Calculated properties

r2SCAN predicts that Cu1 In1 Lu1 [P-62m] has a net magnetic moment of 0.00 μB per atom. r2SCAN predicts that LiRh6As4 [P-6m2] has a net magnetic moment of 0.00 μB per atom.